Simulation summary

the reaction Al(C2H5)3Br* + TiBr3* → Al(C2H5)2Br* + Ti(C2H5)Br3* on Al-terminated γ-TiAl(110) by rev-vdW-DF2 (remark: this method missed its lab check) => activation barrier from the separately adsorbed reactants 0.28 eV
amorphous In-Ga-Zn oxide (In:Ga:Zn = 3:1:2), O atom (bonded to 2 In, 1 Ga and 1 Zn; 2.75 Å from the defect) at interstitial H (charge +1; as a hydroxyl; nearest metals Ga at 2.7 Å, In at 2.8 Å, In at 2.8 Å, In at 2.8 Å and Zn at 2.9 Å) by r2SCAN meta-GGA (remark: such values missed their lab check; a learned potential made the glass; includes a lasting rearrangement of the glass) => quadrupole coupling C_Q of ¹⁷O 3.09 MHz, field-gradient asymmetry η 0.36
Re at the Σ3 (112)[1-10] symmetric tilt grain boundary in bcc W, one solute atom per 0.74 nm² by DFT (PBEsol) (remark: only its sign in r2SCAN was checked against measurements) => Rice-Wang change in the work of separation per solute atom (negative if embrittling) (solute at its most stable site on either fracture surface) -0.12 eV
clean, flat fcc Ir(111) surface, primitive 2D unit cell of the surface by PBEsol + Boltzmann transport (remark: the same calculation in r2SCAN missed its lab check) => diffuseness 1 - p of electron scattering (share of drift momentum lost, 0 if specular) 0.531, added resistivity times thickness per surface of a thick film 3.12 μΩ cm nm, diffuseness 1 - p of electron scattering (share of drift momentum lost, 0 if specular) (before relaxation) 0.528, added resistivity times thickness per surface of a thick film (if it were fully diffuse) 5.88 μΩ cm nm
Ge (space group Fd-3m), recoiling Ge atom, bonded to 4 Ge, 144-atom cell at 0 K, kicked about 3° off [100], 52° from pointing at a bonded neighbour, on a line that passes 1.9 Å from the Ge atom 1.5 Å ahead, one trajectory after a recoil of 17.2 eV by RPBE on r2SCAN geometries (remark: not checked against measurements) => potential energy over the perfect crystal's (at the trajectory's highest frame) 12.84 eV
TiSi (space group Pnma), Ge on Ti's site by r2SCAN + defect scattering theory (remark: not checked against measurements; only the initial slope, as a whole at.% may add far less) => residual resistivity in the dilute limit (averaged over directions) 71.9 μΩ cm per at.%, residual resistivity in the dilute limit (along a) 74.5 μΩ cm per at.%, residual resistivity in the dilute limit (along b) 71.7 μΩ cm per at.%, residual resistivity in the dilute limit (along c) 69.4 μΩ cm per at.%
a-SiO₂ with an OH site density of 4.1 sites/nm², reaction [C2H3O2]* + MoO2Br2 → Br* + [C2H3O2]MoO2Br at a full inhibitor layer of acetic acid (bound by AcOH + OH* → C2H3O2* + H2O; 3.4 per nm²), 1.45 nm² supercell, gas pressure 10 Pa by transition-state theory on rev-vdW-DF2//r2SCAN+rVV10 (remark: not checked against measurements; a higher saddle may lie on the way; an unconfirmed saddle; one patch of a glass that a learned potential made; the slab has a lower form; with estimated vibrations) => log10 of the rate constant of the reaction from the adsorbed state in s⁻¹ (400 °C) 0.3
amorphous In-Ga-O with In:Ga = 3:1, O atom (bonded to 4 In; 3.02 Å from the defect) at an O vacancy holding two H (charge +2; as one H on metal and a hydroxyl; the missing O was bonded to 2 In and 2 Ga; nearest metals Ga at 2.0 Å, In at 2.2 Å, Ga at 2.2 Å, In at 2.7 Å and Ga at 3.4 Å) by LAK on r2SCAN geometries (remark: such values missed their lab check; a learned potential made the glass; the sign means little, as η is near 1) => quadrupole coupling C_Q of ¹⁷O 1.65 MHz
gas-phase dissociation Ru(MeCp)(dmpd)⁺ → Ru(MeCp)⁺ + dmpd, dmpd: 2,4-dimethylpentadienyl by ωB97M-V//ωB97X-D3(BJ) (remark: not checked against measurements) => dissociation energy at 0 K 4.14 eV
amorphous multicomponent oxide with In, Ga and Zn cations in a mole ratio of 3:1:1, O atom (of a hydroxyl; neighbours Zn at 1.97 Å (which has 4 O), Ga at 2.07 Å (5 O), Ga at 2.11 Å (5 O); H at 0.978 Å; 0.98 Å from the defect) at an O vacancy holding two H (charge +2; as one H on metal and a hydroxyl; the missing O was bonded to 1 In and 3 Zn; nearest metals In at 2.0 Å, Zn at 2.1 Å, Zn at 2.3 Å, Zn at 2.8 Å and Zn at 3.1 Å) by HSE06 ΔSCF on r2SCAN geometries (remark: a learned potential made the glass; without the cell's charged background, about 0.2 eV higher per unit of positive charge) => core-level O 1s binding-energy shift (relative to its element's mean in the defect-free film) 1.79 eV
Pd2Si (space group P-62m), randomly placed interstitial O atoms, 12.2 per 100 lattice sites by LDA on PBEsol geometries (remark: from only two cells; the lattice partly rebuilt itself on relaxing; a cell changed shape, which a film might not allow) => density of states at the Fermi level 0.29 states/(eV atom)
a-InGaZnO₄ obtained at a quenching rate of 270 K ps⁻¹, Zn atom (neighbours O at 1.92, 1.97, 1.99 and 2.03 Å; nearest metal Zn at 2.96 Å), defect-free, melt-quenched sample 3 by r2SCAN ΔSCF (remark: not checked against measurements; a learned potential made the glass) => core-level Zn 2p binding-energy shift (relative to its element's mean in the defect-free film) -0.03 eV
clean RuAl(110) surface, C atom (bonded to 3 H and C; one of 2 alike) of intact adsorbed tricarbonyl(2,3-dimethylbutadiene)ruthenium, 1.00 nm⁻² coverage by r2SCAN+rVV10 (remark: at best metastable, as a reacted form is lower) => shortest bond length C-H 1.09 Å, longest bond length C-H 1.10 Å, bond length C-C 1.50 Å, height above the adsorbate-free surface's top heavy atom 4.8 Å
cubic BAs (space group F-43m), C on B's site, neutral, 1 unpaired electron by r2SCAN + T-matrix and Boltzmann transport (remark: this method missed its lab check; leaves out scattering by the defect's spin or reorientation; rough, as its electronic state depends on the k-points; sensitive to a small gap between the defect's levels) => lattice thermal conductivity at 300 K (1e17 defects/cm³) 1440 W/(m K), lattice thermal conductivity at 300 K (1e18 defects/cm³) 1320 W/(m K), lattice thermal conductivity at 300 K (1e19 defects/cm³) 765 W/(m K), lattice thermal conductivity at 300 K (1e20 defects/cm³) 226 W/(m K), lattice thermal conductivity at 300 K (1e21 defects/cm³) 78.9 W/(m K)
TiC(001)/P4mm-KNbO₃(001)/TiC(001) capacitor under short-circuit boundary conditions, 17 cation planes thick, ending in KO, rock-salt TiC strained to fit the film, abrupt single-domain model by PBEsol with a finer k-mesh on r2SCAN+rVV10 geometries (remark: the same calculation in HSE06 missed its lab check; the electrode is strained by up to 8.1%; sensitive to the k-mesh; carriers spilled into the film in r2SCAN+rVV10, so barriers and fields reflect a pinned band edge, not the interface) => electron barrier (interface that the polarization points away from) 0.15 eV, electron barrier (interface that the polarization points toward) -0.37 eV, hole barrier (interface that the polarization points away from) 1.39 eV, hole barrier (interface that the polarization points toward) 1.91 eV
amorphous In-Ga oxide (In:Ga = 2:1), O atom (bonded to 1 In and 2 Ga; 3.72 Å from the defect) at interstitial H (charge +1; as a hydroxyl; nearest metals Ga at 2.3 Å, Ga at 2.5 Å, In at 2.7 Å, In at 3.1 Å and In at 3.3 Å) by HSE06 on r2SCAN geometries (remark: such values missed their lab check; a learned potential made the glass; includes a lasting rearrangement of the glass) => quadrupole coupling C_Q of ¹⁷O 6.07 MHz